(0001) face of ruthenium with 25% of its hcp hollows filled by oxygen in a 2×2 superstructure, surface Ru atom (bonded to 9 Ru, and to F of the adsorbate; 1.2 Å below the adsorbate-free surface's top heavy atom; one of 3 alike) beside reacted SF6 (split into F3S (with no bond to the surface) and 3 × F (on Ru)), areal coverage of 0.99 per square nanometer by PBEsol ΔSCF on r2SCAN+rVV10 geometries (remark: its lab check passed, but had no case like this; other products may be lower) => Ru 3d5/2 core-level binding energy (CLBE, Fermi-level reference, aligned to one measured peak) 280.05 eV, Ru 3d5/2 relative binding energy (substrate line set to zero) 0.06 eV